Computed values

crystal, symmetry, method, bulk modulus K [GPa]
ordered MgInI1.5Br0.5Cl, Fmmm, DFT (PBEsol), 28
Ge3C, P-3m1, r2SCAN meta-GGA, 96
Na3BiSe4, Cmmm, DFT (PBEsol), 30
Ni5Ge, Cmmm, MACE-MPA-0 (machine-learned potential), 191